{"compound": "K5Te3", "space_group": "I4/m", "method": "r²SCAN+rVV10", "formation energy [eV per atom]": -1.18}
{"compound": "KCu2TaS4", "space_group": "P2", "method": "r²SCAN+rVV10", "lowest optical vibration at Γ [cm⁻¹]": 85, "highest vibration at Γ, with the longitudinal shift [cm⁻¹]": 436}
{"compound": "NaBeAs", "space_group": "P63/mmc", "method": "r²SCAN, of the electrons alone, at long wavelengths", "birefringence": 0.410, "refractive index": 2.666}
{"compound": "CsLi(N3)2", "space_group": "P2_1/m", "method": "r²SCAN+rVV10", "formation energy [eV per atom]": -0.22}
{"compound": "Mo6Be2C7", "space_group": "R3m", "method": "DFT (r2SCAN)", "formation energy [eV per atom]": -0.17}
{"compound": "Y3Pt4", "space_group": "R-3", "method": "DFT (r2SCAN)", "volume [Å³ per atom]": 20.5}
{"compound": "Lu2Al", "space_group": "Pnma", "method": "r²SCAN+rVV10", "formation energy [eV per atom]": -0.33}
{"compound": "Na7Pd4As", "space_group": "P3m1", "method": "DFT (r2SCAN)", "width of the hyperbolic range of photon energy [eV]": 0.00, "chroma C*": 3, "lightness L*": 80, "redness a*": 0.00, "yellowness b*": 3, "least plasma energy over polarisations [eV]": 1.96}